Calculated properties

1. amorphous 2:2:1 indium-gallium-zinc oxide, O atom (bonded to 2 In and 2 Ga at 1.82 to 2.26 Å), sample 5, generated by quenching, no defect introduced: HSE06 on r2SCAN geometries (remark: such values missed their lab check; a learned potential made the glass) ¹⁷O quadrupole coupling constant (C_Q) -3.03 MHz